Q: What does SCAN give for GeSi2 (space group P-3m1) (at 1.5 GPa)?
A: The V/N is 21 Å3/atom.

Q: What does r²SCAN+D3(BJ)-ATM give for MgAgCl$_3$ (space group R$\bar{3}$) (remark: without LO-TO splitting)?
A: The ω$_{max}$(Γ) is 298 cm⁻¹.

Task: estimate the DFT (PBEsol) result for In$_6$GaAs$_3$Sb$_4$ (space group Cm) (at 1 GPa).
Answer: lowest zone-center optical phonon frequency (negative if imaginary) 30.60 cm⁻¹

Task: estimate the hybrid DFT (HSE06) result for Ba$_2$RhTaO$_6$ (space group Fm$\bar{3}$m) (remark: doubtful).
Answer: direction-averaged hole mass m$_h$ (harmonic mean) 2.015 m_e

Q: What does DFT (PBEsol) give for CsKZrF$_6$ (space group P312) (remark: without LO-TO splitting)?
A: The ω$_{max}$(Γ) is 559 cm⁻¹.

Task: estimate the DFT (PBEsol) result for Fe$_2$Ga$_3$ (space group P$\bar{3}$m1).
Answer: net spin moment 0.8 μ_B/atom

Q: What does DFT (PBEsol) give for Cs2Au2HfSe3S (space group P1)?
A: The Voigt–Reuss–Hill shear modulus is 16.24 GPa, the Young's modulus (Voigt–Reuss–Hill average) is 41.05 GPa, the ν$_H$ is 0.264, the polycrystalline longitudinal sound velocity is 2.683 km s⁻¹ and the transverse wave speed c$_T$ in a polycrystalline solid is 1.520 km s⁻¹.

Q: What does DFT (PBEsol) give for KAuS3 (space group C2/c)?
A: The V/N is 26 Å3/atom.

Q: What does MACE-MPA-0 (machine-learned potential) give for InGaSb$_2$O$_8$ (space group P$\bar{1}$)?
A: The V/N is 12 Å3/atom.

Q: What does DFT (PBEsol) give for BaCaMg (space group I4mm)?
A: The electrical resistivity at 300 K is 43 μΩ-cm.

Q: What does DFT (PBEsol) give for Ti$_2$FeCoAl$_8$ (space group I4/mmm) (on the lattice of Mn2FeCoAl8)?
A: The net spin moment is 0.1 μ_B/atom.

Q: What does HSE12s give for BaSrMg4Ag6 (space group P6/mmm)?
A: The K$_0$ is 42 GPa.